Crystal  Space group  Case  Theory  Remark  Result
Gd2HfMgO6  Ibca  (111)-oriented surface  band alignment (HSE06, as a correction to r2SCAN)  -  HSE06 conduction band offset relative to GaAs 2.30 eV; valence-band discontinuity ΔE_v seen by holes from GaAs (HSE06 hybrid functional) 1.43 eV; HSE06 barrier min(Φ_e, Φ_h) for injection from GaAs at the most stable surface 1.43 eV
scheelite-type GeO4Th  -  (001)-oriented surface, against: GaAs  band alignment (HSE06, as a correction to r2SCAN)  -  HSE06 conduction band offset relative to GaAs 1.92 eV; valence-band discontinuity ΔE_v seen by holes from GaAs (HSE06 hybrid functional) 2.86 eV; HSE06 barrier min(Φ_e, Φ_h) for injection from GaAs at the most stable surface 1.92 eV
orthorhombic Y2TiO5  Pnma  (210) surface, against: GaAs  band alignment (HSE06, as a correction to r2SCAN)  -  HSE06 conduction band offset relative to GaAs 1.82 eV; valence-band discontinuity ΔE_v seen by holes from GaAs (HSE06 hybrid functional) 2.01 eV; barrier height min(Φ_e, Φ_h) from GaAs at the HSE06 level 1.82 eV
GaMoO3  C2/c  (22-1) surface  band alignment (HSE06, as a correction to r2SCAN+U)  about 1.3 eV more on a face of like energy  HSE06 conduction band offset relative to GaAs 0.73 eV
Ca2ErO6Ta  Pc  (010)-oriented surface, against: GaAs  band alignment (HSE06, as a correction to r2SCAN)  4f levels left out  HSE06 conduction band offset relative to GaAs 2.90 eV; valence-band discontinuity ΔE_v seen by holes from GaAs (HSE06 hybrid functional) 1.89 eV; HSE06 barrier min(Φ_e, Φ_h) for injection from GaAs at the most stable surface 1.89 eV